Calculated properties

BN [No. 216], C incorporated on the N sublattice neighboring a N vacancy, charge +1, spin 1/2, about Cs symmetry, nucleus: B with 4 N at 1.55 to 1.60 Å, 2.41 Å from the atom with the most spin, mean of 2 alike
functional: HSE06
remark: in a test radical the isotropic part was over 25% off the all-electron value
isotropic component of the boron-11 hyperfine interaction: 5.42 MHz
A$_{dip}$(¹¹B) (A∥ = A$_{iso}$ + 2A_dip): 0.84 MHz